Calculated properties

* monoclinic HfO₂, interstitial chromium: r²SCAN with HSE06 band edges (remark: a lower state may be missing; less sure for a partly filled d or f shell; the host's gap may be too narrow) trap level Et − Ev (+/2+) 3.62 eV, trap depth Ec − Et (+/2+) 2.06 eV, trap level Et − Ev (0/+) 4.89 eV, trap depth Ec − Et (0/+) 0.79 eV, trap level Et − Ev (-/0) 5.18 eV, trap depth Ec − Et (-/0) 0.51 eV
* Ge in Fd-3m, Si on Ge's site at the coherent twin boundary on (111), charge 0: HSE06 on r²SCAN geometries (VASP) (remark: not checked against measurements) E_seg at the site nearest the fault plane, negative for binding 0.010 eV, segregation energy at the lowest-energy site near the fault (negative = bound) -0.005 eV
* gas-phase ligand-exchange reaction SnCl₂ + Si₂H₆ → SnHCl + SiH₃SiH₂Cl: PBE0-D3(BJ)//ωB97X-D3(BJ) (remark: not checked against measurements) ΔH_rxn at 298 K 64.5 kJ/mol
* hexagonal La2O3 in P-3m1, interstitial H: r²SCAN with HSE06 band edges (remark: a lower state may be missing; a charge may not be stable; a further charge may be stable) maximum stable charge state 1 e, lowest thermodynamically stable charge state -1 e
* reaction [Fe(NH₃)(H₂O)₅]³⁺ ⇌ [Fe(NH₃)(OH)(H₂O)₄]²⁺ + H⁺ in aqueous solution: ωB97M-V/SMD//B3LYP-D4 with 12 explicit outer waters (remark: this method missed its lab check; the method's mean absolute error on like measurements is 1.6 log units) pKa value at 25 °C 1.2, standard molar Gibbs energy of reaction at 25 °C 6.7 kJ/mol
* pristine Co(0001), ordered monolayer of the carboxylic acid C5H10O2 (R-COOH → RCOO* + ½ H2, R = butyl), coverage 3.81 molecules nm⁻², 1 per surface cell: optB88-vdW on rev-vdW-DF2 geometries (remark: not checked against measurements; noisy by about 0.05 eV) work function Φ of the uncoated substrate 5.23 eV
* a-InZnO (In:Zn = 5:1), O atom (bonded to 2 In and 1 Zn; 3.96 Å from the defect) at interstitial H (charge +1; as a hydroxyl; nearest metals In at 2.5 Å, In at 2.6 Å, In at 2.7 Å, In at 2.9 Å and In at 3.0 Å): r2SCAN (remark: not checked against measurements; a learned potential made the glass; without the cell's charged background, about 0.2 eV higher per unit of positive charge; with the core hole its sign may differ) initial-state O 1s core-level binding energy shift relative to the O average in the defect-free film -0.72 eV, ΔEB(O 1s, initial state) with respect to the same site in the defect-free cell -0.07 eV
* clean TiN(100), Si atom (bonded to 3 Cl, and to Ti of the surface) of intact adsorbed Si2Cl6, adsorption density 0.86 nm⁻²: r²SCAN+rVV10 (remark: partly dissociated, with a bond stretched by over 18%) Si-Cl bond length (min) 2.06 angstrom, longest Si–Cl bond 2.24 angstrom, adsorbate–substrate bond distance d(Si–Ti) 2.70 angstrom, vertical offset Δz from the highest non-H atom of the pre-adsorption surface 2.5 angstrom
* amorphous indium gallium zinc oxide with an atomic ratio of In:Ga:Zn = 1:4:1, Ga atom (neighbours O at 1.81, 1.83, 1.83 and 1.86 Å; nearest metal Zn at 3.07 Å; 4.37 Å from the defect) at an O vacancy (charge +1; the missing O was bonded to 2 Ga and 1 Zn; nearest metals Zn at 1.8 Å, Ga at 1.8 Å, Ga at 2.3 Å, Zn at 3.5 Å and In at 3.6 Å): LAK on r²SCAN geometries (remark: not checked against measurements; a learned potential made the glass; the isotropic part lacks core polarization; this form is never the stable one in HSE06) a_iso for ⁶⁹Ga 55.9 MHz, smallest-magnitude principal value of the ⁶⁹Ga hyperfine tensor 52.8 MHz, intermediate-magnitude principal value of the ⁶⁹Ga hyperfine tensor 53.1 MHz, largest-magnitude ⁶⁹Ga A-tensor principal component 61.7 MHz
* wurtzite GaN, sulfur incorporated on the nitrogen sublattice, q = +1: PBEsol S self-force constant along the softest principal axis 15.5 eV/Å², on-site force constant of S along the intermediate principal axis 15.5 eV/Å², on-site spring constant k_max of sulfur in the direction of greatest stiffness 15.9 eV/Å²
* ZnInGaO₄ in R3m, cobalt incorporated on the gallium sublattice, μi = μi(pure element) for every species: HSE06 (remark: a hybrid suits this metal reservoir poorly; not checked against measurements) formation energy with the Fermi level at midgap 1.99 eV, equilibrium charge state for a mid-gap Fermi level 0.00 e, formation energy at the VBM for charge state +1 1.42 eV, formation energy at the VBM for charge state 0 1.99 eV, formation energy at the VBM for charge state -1 4.03 eV
* elementary step AlH₃I* → AlH₂I* + H* at the Al/Sc-terminated (111) surface of Al₃Sc: harmonic transition-state theory on RPBE//rev-vdW-DF2 (remark: the saddle has no imaginary mode on a rigid slab) log₁₀(k_−1/s⁻¹), reverse step, per site with θ = 1 for each reacting adsorbate, T = 300 °C 7.6